DFT results

gas-phase ion-pair formation e⁻ + CrCp → Cr⁺ + Cp⁻ + e⁻; PBE0-D3(BJ)//ωB97X-D3(BJ) (remark: not checked against measurements); Eth (thermochemical, 0 K): 7.60 eV
Si2 W1 (I4/mmm), C11b-type, pure shear on (110) along [1-11] (other stresses relaxed) with a constant 2 GPa hydrostatic tensile preload, stress and strain zeroed at the preload; r2SCAN; change in volume when sheared to 1.4% strain: 0.0 %; change in volume when sheared to 3.5% strain: 0.1 %; change in volume when sheared to 7% strain: 0.3 %; change in volume when sheared to 10.5% strain: 0.7 %; change in volume when sheared to 14% strain: 1.3 %; change in volume when sheared to 17.5% strain: 2.0 %